DFT results

| compound | space group | case | observed | method | result |
|---|---|---|---|---|---|
| Mn2Fe5Al | I4/mmm, No. 139 | - | - | optB88-vdW | density of states within about 0.2 eV of the Fermi level 1.162 states/eV per atom; spin polarisation near the Fermi level 54.50 %; largest spin moment on one atom 2.385 μB |
| 2H-YCuO2 | P6_3/mmc, No. 194 | -1.5% biaxial strain parallel to (0001) | unstrained YCuO2 (phase not stated): optical gap = 3.5 eV | GW (G0W0 from r2SCAN) | theoretical band gap 3.65 eV |